Calculated properties

r2SCAN+rVV10 predicts that PtS2Cl8 (P21/c) has a volume of 24.3 Å3/atom.

r2SCAN gives tetragonal Sc₃NiAl₂ (#123) an optical absorption per unit volume of a small spherical particle in water between 400 and 700 nm of 15 μm²/μm³ and an optical absorption per unit volume of a small spherical particle in water between 700 and 1350 nm of 5.4 μm²/μm³.

r2SCAN gives monoclinic cesium lithium chromate (#14) a minimum Cr–O interatomic distance of 1.63 Å, a minimum Li–O interatomic distance of 1.92 Å and a minimum Cs–O interatomic distance of 3.03 Å.

r2SCAN predicts that tetragonal ScPSe (#129) has a smallest phosphorus–phosphorus separation d_min of 2.54 Å and a minimum Sc–Se interatomic distance of 2.71 Å.

r2SCAN gives monoclinic Sr₃Pt₂In₃ (#12) a mean Bader charge on strontium atoms of 1.35 e, a mean Bader charge on platinum atoms of -1.30 e and a mean Bader charge on indium atoms of -0.48 e.

r2SCAN gives lomonosovite (Na₅Ti₂Si₂O₉(PO₄)) a Pugh's ratio B/G of 1.82, a longitudinal speed of sound of 7.22 km/s, a vt of 4.07 km/s, a mean sound speed of 4.53 km/s, a Debye temperature of 593 K and a glass limit of κ_lat of 1.7 W/(m·K).

r2SCAN+rVV10 gives tetragonal KI₂ (#139) an electron band mass of 0.69 m0.

r2SCAN+SOC predicts that Ag2Mn(BO3)2 (R-3) has a magneto-crystalline anisotropy energy density K_MCA of -0.033 MJ/m³ and a magneto-crystalline anisotropy energy E_MCA of -0.024 meV per magnetic atom.

r2SCAN gives tetragonal La₆Fe₉Al₄As (#140) a N_5d(EF) of La in states/(eV·La atom) of 0.94, a N_4f(EF) of La in states/(eV·La atom) of 0.11, a N_3d(EF) of Fe in states/(eV·Fe atom) of 0.72, a N_3p(EF) of Al in states/(eV·Al atom) of 0.33, a N_4s(EF) of As in states/(eV·As atom) of 0.030 and a N_4p(EF) of As in states/(eV·As atom) of 0.11.

r2SCAN+rVV10 predicts that rhombohedral K₃Pu₃VS₈ (#166) has a magnetisation μ0M of 0.47 T and a Fermi-level spin polarization of 100 %.

r2SCAN+SOC predicts that Ra2Ca2Bi2S (I4/mmm) has a magnitude of the valence-band spin splitting of 0.00 meV, a valence-band spin-splitting coefficient α of 0.00 eV Å, a conduction-band spin splitting of 0.00 meV and a k-linear conduction-band spin-splitting coefficient of 0.00 eV Å.

r2SCAN+rVV10 gives tetragonal PN₄H₈At (#125) a ΔEf of -0.44 eV atom⁻¹.